First-principles data

Within r2SCAN, Ag₂SnY₃ (Cmmm) is found to have an absorptive part ε2 of the interband dielectric function averaged from 800 to 2500 nm of 22.

Au₃Cu₂Pd₄ (C2/m) was studied in r2SCAN, where its absorptive part ε2 of the interband dielectric function averaged from 800 to 2500 nm equals 36.

NiPdY (Imma) was studied in r2SCAN, where its absorptive part ε2 of the interband dielectric function averaged from 800 to 2500 nm equals 46.

C₂TaY₂ (C2/c) was studied in r2SCAN, where its absorptive part ε2 of the interband dielectric function averaged from 800 to 2500 nm equals 22.

Y4Ge2N (I4/mmm) was studied in r2SCAN, where its absorptive part ε2 of the interband dielectric function averaged from 800 to 2500 nm equals 16.

Within r2SCAN, Ga₂HfPt₂ (Pmmn) is found to have an absorptive part ε2 of the interband dielectric function averaged from 800 to 2500 nm of 30.

Al₄SrZn₃ (P4/mmm) was studied in r2SCAN, where its absorptive part ε2 of the interband dielectric function averaged from 800 to 2500 nm equals 29.

As₃NS₃Sc₈ (R-3m) was studied in r2SCAN, where its absorptive part ε2 of the interband dielectric function averaged from 800 to 2500 nm equals 15.

MoCr2Ni9 (P4/mmm) was studied in r2SCAN, where its absorptive part ε2 of the interband dielectric function averaged from 800 to 2500 nm equals 56.

Ca₃Cu₂Si₄Zn₂ (Immm) was studied in r2SCAN, where its absorptive part ε2 of the interband dielectric function averaged from 800 to 2500 nm equals 17.

Within r2SCAN, AuHf₂Zn₁₆ (R3m) is found to have an absorptive part ε2 of the interband dielectric function averaged from 800 to 2500 nm of 41.

Au₃Rb₂ (Immm) was studied in r2SCAN, where its absorptive part ε2 of the interband dielectric function averaged from 800 to 2500 nm equals 6.4.

AlGa₂Pd₈ (Immm) was studied in r2SCAN, where its absorptive part ε2 of the interband dielectric function averaged from 800 to 2500 nm equals 40.

Within r2SCAN, Ag2AuF (R3m) is found to have an absorptive part ε2 of the interband dielectric function averaged from 800 to 2500 nm of 0.00.

Ga₃MgY (Cmcm) was studied in r2SCAN, where its absorptive part ε2 of the interband dielectric function averaged from 800 to 2500 nm equals 21.

Within r2SCAN, Zr2IrAl (P21/m) is found to have an absorptive part ε2 of the interband dielectric function averaged from 800 to 2500 nm of 34.

Nb₂Se₆Ti (C2/m) was studied in r²SCAN+rVV10, where its absorptive part ε2 of the interband dielectric function averaged from 800 to 2500 nm equals 16.

V3Ru4Ge (R-3m) was studied in r2SCAN, where its absorptive part ε2 of the interband dielectric function averaged from 800 to 2500 nm equals 34.

Pd6InAl (P4/mmm) was studied in r2SCAN, where its absorptive part ε2 of the interband dielectric function averaged from 800 to 2500 nm equals 25.

Ir₂Y₃ (P-3m1) was studied in r2SCAN, where its absorptive part ε2 of the interband dielectric function averaged from 800 to 2500 nm equals 20.

Within r2SCAN, AuGa₃Y₂ (P3m1) is found to have an absorptive part ε2 of the interband dielectric function averaged from 800 to 2500 nm of 23.

Within r2SCAN, Y2Pt9Cu (P4/mmm) is found to have an absorptive part ε2 of the interband dielectric function averaged from 800 to 2500 nm of 43.

Within r2SCAN, Fe₂Ge₂Pr (I4/mmm) is found to have an absorptive part ε2 of the interband dielectric function averaged from 800 to 2500 nm of 27.

CoSc₂Sn₆ (Cmmm) was studied in r2SCAN, where its absorptive part ε2 of the interband dielectric function averaged from 800 to 2500 nm equals 34.